First-principles data

Crystal & Symmetry & Case & Theory & Lower vibrational energy ħω of S perpendicular to the migration path (host atoms fixed) [meV] & Higher S vibrational frequency ħω normal to the jump path in a rigid host lattice [meV] \\
\hline
Ir & Fm-3m & interstitial sulfur (S_i) diffusion, rate-limiting transition state for 3D diffusion, S adjacent to 4 Ir & r2SCAN & 78 & 78 \\